Computed values

crystal	symmetry	system	theory	remark	result
hexagonal Sc₂TaZn₆	P6/mmm, hexagonal	-	DFT (r2SCAN)	-	density of states within about 0.2 eV of the Fermi energy 0.482 states/eV per atom
tetragonal FeIr₂Cd₃	P4/mmm, tetragonal	-	hybrid DFT (HSE06)	not the ground state	density of states within about 0.2 eV of the Fermi energy 0.212 states/eV per atom; near-EF spin polarization 7.90 %; maximum site-projected spin moment 3.401 μ_B
hexagonal TaAs₂	P6₄22, hexagonal	-	hybrid DFT (HSE06)	-	density of states within about 0.2 eV of the Fermi energy 0.440 states/eV per atom; Voigt–Reuss–Hill shear modulus 53.22 GPa; E_VRH 143.9 GPa; stiffness matrix element C11 293.7 GPa; stiffness matrix element C12 71.03 GPa; stiffness matrix element C13 138.2 GPa
tetragonal ZrAu₄	I4/m, tetragonal	-	PBEsol+SOC	-	density of states within about 0.2 eV of the Fermi energy 0.389 states/eV per atom
tetragonal NbPt₂	I4/mmm, tetragonal	-	SCAN	-	density of states within about 0.2 eV of the Fermi energy 0.424 states/eV per atom; average vF 5.095 10⁵ m/s
B19 WIr	-	+1.6% biaxial strain in (001), no Poisson relaxation	hybrid DFT (HSE06)	-	density of states within about 0.2 eV of the Fermi energy 0.497 states/eV per atom; average vF 6.270 10⁵ m/s; strain energy per atom 21.29 meV atom⁻¹; direction-averaged in-plane stress σip (positive for tension) 13.87 GPa
cubic V₃Fe	Pm3̄n, cubic	(001) biaxial strain, ε = -0.75%	hybrid DFT (HSE06)	-	density of states within about 0.2 eV of the Fermi energy 0.546 states/eV per atom; strain energy per atom 2.318 meV atom⁻¹; direction-averaged in-plane stress σip (positive for tension) -4.080 GPa
trigonal Rh₃As₂	P3̄m1, trigonal	-	DFT (LDA)	-	density of states within about 0.2 eV of the Fermi energy 1.046 states/eV per atom
Ti2NbAl5	Pmm2	-	rev-vdW-DF2	-	density of states within about 0.2 eV of the Fermi energy 0.498 states/eV per atom
tetragonal VPd₂Ag	P4/mmm, tetragonal	-	mBEEF	-	density of states within about 0.2 eV of the Fermi energy 0.856 states/eV per atom; average vF 3.862 10⁵ m/s
MgSc2Pt2	Immm	-	AM05	-	density of states within about 0.2 eV of the Fermi energy 0.729 states/eV per atom
Si2GeSn	P3m1	-	WC	doubtful: the average over energy may be far from the value at the Fermi level itself, and can even change the other way	density of states within about 0.2 eV of the Fermi energy 0.148 states/eV per atom